formula; space group; system; theory; work function φ [eV]; experimental value
MnP-type nickel monosilicide; Pnma; (001) facet, film 13.8 angstroms in thickness; DFT-PBEsol; 4.47; NiSi (Pnma): work function 4.84 eV
BiSb3Se6; -; Sn substituting for Sb (site 1 of 3) in a sheet, 1 in 6; DFT-PBEsol; 5.20; -